First-principles data

rev-vdW-DF2 on r²SCAN+rVV10 geometries gives the reaction Si-N + HBr → Si-Br + H-N of one molecule with one Si-N bond in silicon-rich hydrogenated amorphous silicon nitride (SiN:H) with 13% H (modelled as Si52N56H16) (at one 1.82 Å bond picked as typical, with the attacked Si bonded to 3 N and 1 Si, and the leaving N to 3 Si at angles of 104° and 113° to the bond) (remark: the same calculation in r2SCAN+rVV10 missed its lab check on reaction energies; the glass is a bond-switching model; the molecule falls apart with no barrier; the attacked bond doesn't fully break) a reaction energy (from the free gas and the empty glass, negative if favourable) of 0.02 eV.
ωB97M-V//r²SCAN+rVV10 predicts that the reaction AsH2* + H* → AsH* + H2(g) (elimination from an adsorbed fragment; the group's H leaves with the other site's H, and its As atom bonds to that site) at two bonded surface atoms (Al-AsH2 and As-H) on otherwise uncovered (110) surface of AlAs (A = 1.36 nm² per surface cell) (remark: not checked against measurements) has a reaction energy (to the separated products) of 0.69 eV.